Calculated properties

Crystal, Case, Functional, Remark, q_IAO(C) in the ground state [e]
SiO2/4H-SiC(11-20) stack, added C atom (bonded to 1 C at 1.47 Å and 3 Si at 1.70 to 2.06 Å; 6.5 Å into the 4H-SiC from the interface) at interstitial C (charge -2; 6.5 Å into the 4H-SiC from the interface) in a stack, HSE, one small model of the interface, -0.98